Within LAK, molybdenum(VI) dichloride dioxide (MoO2Cl2) (Pmc2_1) is found to have a theoretical minimum direct band gap of 2.581 eV. A Zr-on-Ti substitution (3-fold site) in Ti8SiC3 (R-3m) (sublattice concentration 1/16) was studied in PET-OMat-S (machine-learned potential), where its substitution energy E_sub equals -0.38 eV. Within DFT-HSE06, a neutral In-on-Ti antisite in TiV3In2C2 (P3m1) (32-atom cell, from the pure elements) (remark: doubtful: it includes the strain energy of another functional's geometry) is found to have a defect formation energy of 3.95 eV. Within DFT-HSE06, a (100)-oriented Ca4Pd2N surface (I4/mmm) (4.7-Å-thick slab) is found to have an electronic density of states near the Fermi level (within about 0.2 eV) of 0.400 states/eV per atom.